First-principles data

| compound | space group | system | theory | result |
|---|---|---|---|---|
| Ga4Mn3 | Immm, orthorhombic | - | HLE17 | density of states within about 0.2 eV of the Fermi level 0.454 states/eV per atom; spin polarisation near the Fermi level -34.68 %; largest spin moment on one atom 3.772 μB |
| InZn2MnN | P4/mmm, tetragonal | fixed MnCo2InN cell | DFT (r2SCAN) | density of states within about 0.2 eV of the Fermi level 0.275 states/eV per atom; spin polarisation near the Fermi level 39.06 %; largest spin moment on one atom 3.180 μB |
| In3AgAu3Sb2 | I-4m2, tetragonal | - | DFT (r2SCAN) | density of states within about 0.2 eV of the Fermi level 0.269 states/eV per atom |
| TiAl | C2/m, monoclinic | - | DFT (LDA) | density of states within about 0.2 eV of the Fermi level 1.020 states/eV per atom |
| Ni4PtCo2Fe | Pmmm, orthorhombic | - | PBEsol+SOC | density of states within about 0.2 eV of the Fermi level 1.128 states/eV per atom; largest spin moment on one atom 2.705 μB; largest orbital moment on one atom, in size 0.102 μB |
| LuFeSi | P4/nmm | - | WC | density of states within about 0.2 eV of the Fermi level 0.774 states/eV per atom |
| Co3RuAl2 | Cm | on the lattice of Co3NiAl2 | DFT-PBEsol | density of states within about 0.2 eV of the Fermi level 1.135 states/eV per atom; spin polarisation near the Fermi level -11.48 %; largest spin moment on one atom 0.394 μB |
| Mn3Fe | P63/mmc | - | PBEsol+SOC | density of states within about 0.2 eV of the Fermi level 1.247 states/eV per atom |